First-principles data

HSE06 gives the (100) surface of Ti2Pt [I4/mmm] (11.0 Å film) an electronic DOS in a window of about ±0.2 eV centered on the Fermi energy of 0.503 states/eV per atom.
r2SCAN gives CaHfPd$_{6}$ [No. 123] an electronic DOS in a window of about ±0.4 eV centered on the Fermi energy of 0.519 states/eV per atom.
r2SCAN+D3(BJ) predicts that the neutral point defect H$_\text{i}$ in antiperovskite rubidium auride oxide [No. 221] (40-atom supercell) has a theoretical occupied-unoccupied gap of 0.000 eV.
r2SCAN gives NaLi2Au3C6 [R32] an enthalpy of formation of 0.18 eV per atom.
HSE06 predicts that zinc-blende lithium chloride has an enthalpy of formation of -1.96 eV per atom. As measured, LiCl (cubic, Fm-3m) has a formation enthalpy of -408 kJ/mol.
vdW-DF-cx predicts that the (110) Mg$_{3}$La$_{4}$Y surface [No. 123] (8.2-Å-thick slab) (remark: doubtful: it includes the strain energy of another functional's geometry) has a surface formation energy of 1.05 J m⁻².
PBEsol predicts that the (11-20) surface of KGdTe2 [R-3m] (8.9 Å film) has a largest single-site spin moment (m$_{max}$) of 6.974 Bohr magnetons.
r2SCAN gives the (110) mercuric fluoride surface [No. 225] (3.9-Å-thick slab) a surface formation energy of 0.46 J m⁻².
PBEsol predicts that the (11$\bar{2}$0) InGeTe$_{2}$ surface [No. 166] (6.4-Å-thick slab) has a work function φ of 4.63 eV.
HISS gives the (010) surface of Ag3Zn3Ga2 [C2/m] (8.5 Å film) a theoretical band gap of 0.00 eV.
PBEsol+DMFT predicts that VSe$_{2}$H [No. 160] has a long-time d-shell moment in the paramagnet (maximum over sites) of 0.082 Bohr magnetons and a highest instantaneous on-site magnetic moment of the d electrons of 1.760 Bohr magnetons.
PBEsol predicts that the point defect Sb$_\text{Hf}$ in CaLa$_{2}$HfO$_{6}$ [No. 146] (1 of 4 replaced) has a net spin magnetization integrated over the cell of 1 Bohr magnetons and a largest single-site spin moment (m$_{max}$) of 0.179 Bohr magnetons.